Calculated properties

r²SCAN+U run on CsNaNpBr6 (space group P-31c) finished: width of the fully spin-polarized energy window below the VBM = 0.20 eV, opposite-spin conduction band edge above the CBM = 0.78 eV
r²SCAN+U run on trigonal YCrWO6 (space group No. 163) finished: width of the fully spin-polarized energy window below the VBM = 1.29 eV, opposite-spin conduction band edge above the CBM = 0.08 eV
r²SCAN+rVV10 run on rhombohedral K3Ce3PaS8 (space group No. 166) finished: width of the fully spin-polarized energy window below the VBM = 2.44 eV, opposite-spin conduction band edge above the CBM = 0.22 eV
r²SCAN+rVV10 run on Al2AmCl8 (space group P2/c) finished: width of the fully spin-polarized energy window below the VBM = 3.97 eV, opposite-spin conduction band edge above the CBM = 0.33 eV
r²SCAN+U run on triclinic GdMo16O44 (space group No. 1) finished: width of the fully spin-polarized energy window below the VBM = 0.56 eV, opposite-spin conduction band edge above the CBM = 0.07 eV
r²SCAN+U run on cubic YVF6 (space group No. 225) finished: width of the fully spin-polarized energy window below the VBM = 3.41 eV, opposite-spin conduction band edge above the CBM = 1.21 eV
DFT-r2SCAN run on orthorhombic LiEuBS3 (space group No. 62) finished: width of the fully spin-polarized energy window below the VBM = 2.07 eV, opposite-spin conduction band edge above the CBM = 0.22 eV
r²SCAN+rVV10 run on triclinic C9H10EuNO12 (space group No. 2) finished: width of the fully spin-polarized energy window below the VBM = 0.08 eV, opposite-spin conduction band edge above the CBM = 2.88 eV
r²SCAN+U+rVV10 run on monoclinic Tl3CrBr6 (space group No. 14) finished: width of the fully spin-polarized energy window below the VBM = 0.02 eV, opposite-spin conduction band edge above the CBM = 1.33 eV
DFT-r2SCAN run on CuTi2O2(PO4)2 (space group P21/c) finished: width of the fully spin-polarized energy window below the VBM = 0.32 eV, opposite-spin conduction band edge above the CBM = 1.42 eV
r²SCAN+U+rVV10 run on trigonal KAgMoCl6 (space group No. 163) finished: width of the fully spin-polarized energy window below the VBM = 0.20 eV, opposite-spin conduction band edge above the CBM = 1.71 eV
DFT-r2SCAN run on rhombohedral Na2IrTeO6 (space group No. 146) finished: width of the fully spin-polarized energy window below the VBM = 0.20 eV, opposite-spin conduction band edge above the CBM = 1.61 eV
r²SCAN+rVV10 run on orthorhombic BaCeAgSe3 (space group No. 63) finished: width of the fully spin-polarized energy window below the VBM = 1.07 eV, opposite-spin conduction band edge above the CBM = 0.12 eV
r²SCAN+U run on TlCuAlF6 (space group C2) finished: width of the fully spin-polarized energy window below the VBM = 0.05 eV, opposite-spin conduction band edge above the CBM = 2.81 eV
DFT-r2SCAN run on monoclinic PbYbF7 (space group No. 4) finished: width of the fully spin-polarized energy window below the VBM = 0.99 eV, opposite-spin conduction band edge above the CBM = 1.21 eV
DFT-r2SCAN run on tetragonal Li2CaPaF8 (space group No. 82) finished: width of the fully spin-polarized energy window below the VBM = 5.37 eV, opposite-spin conduction band edge above the CBM = 0.64 eV
r²SCAN+U run on pyrochlore Dy2V2O7 finished: width of the fully spin-polarized energy window below the VBM = 1.30 eV, opposite-spin conduction band edge above the CBM = 1.01 eV
r²SCAN+rVV10 run on monoclinic HgPuBr6 (space group No. 12) finished: width of the fully spin-polarized energy window below the VBM = 0.03 eV, opposite-spin conduction band edge above the CBM = 1.20 eV
r²SCAN+U run on monoclinic Rb3PuF6 (space group No. 14) finished: width of the fully spin-polarized energy window below the VBM = 4.39 eV, opposite-spin conduction band edge above the CBM = 0.15 eV
r²SCAN+U run on trigonal KCaUBr6 (space group No. 163) finished: width of the fully spin-polarized energy window below the VBM = 2.47 eV, opposite-spin conduction band edge above the CBM = 0.53 eV
r²SCAN+U run on orthorhombic RbSrMoF6 (space group No. 74) finished: width of the fully spin-polarized energy window below the VBM = 2.54 eV, opposite-spin conduction band edge above the CBM = 0.17 eV
r²SCAN+U run on Li12Mo5O17 (space group P-1) finished: width of the fully spin-polarized energy window below the VBM = 0.02 eV, opposite-spin conduction band edge above the CBM = 0.03 eV
r²SCAN+U run on rhombohedral SrUCl6 (space group No. 148) finished: width of the fully spin-polarized energy window below the VBM = 1.39 eV, opposite-spin conduction band edge above the CBM = 0.91 eV
r²SCAN+U run on NiCr2GeO6 (space group R3) finished: width of the fully spin-polarized energy window below the VBM = 0.60 eV, opposite-spin conduction band edge above the CBM = 0.78 eV
r²SCAN+rVV10 run on monoclinic NpCl3F (space group No. 12) finished: width of the fully spin-polarized energy window below the VBM = 0.97 eV, opposite-spin conduction band edge above the CBM = 0.86 eV
r²SCAN+rVV10 run on C16H14CuI2N2O5 (space group P-1) finished: width of the fully spin-polarized energy window below the VBM = 0.00 eV, opposite-spin conduction band edge above the CBM = 0.58 eV
r²SCAN+U run on monoclinic NdCoB5O10 (space group No. 14) finished: width of the fully spin-polarized energy window below the VBM = 0.21 eV, opposite-spin conduction band edge above the CBM = 1.92 eV
DFT-r2SCAN run on monoclinic Sr2CaF7 (space group No. 12) finished: width of the fully spin-polarized energy window below the VBM = 0.02 eV, opposite-spin conduction band edge above the CBM = 7.73 eV
DFT-r2SCAN run on triclinic Li2La3AmSb2O12 (space group No. 1) finished: width of the fully spin-polarized energy window below the VBM = 1.74 eV, opposite-spin conduction band edge above the CBM = 2.41 eV
r²SCAN+U+rVV10 run on monoclinic K2Tl2CrCl6 (space group No. 12) finished: width of the fully spin-polarized energy window below the VBM = 1.64 eV, opposite-spin conduction band edge above the CBM = 0.89 eV
r²SCAN+U run on NaCrPuO6 (space group C2/c) finished: width of the fully spin-polarized energy window below the VBM = 0.72 eV, opposite-spin conduction band edge above the CBM = 0.05 eV
DFT-r2SCAN run on triclinic RbHgPd2F8 (space group No. 2) finished: width of the fully spin-polarized energy window below the VBM = 0.50 eV, opposite-spin conduction band edge above the CBM = 1.44 eV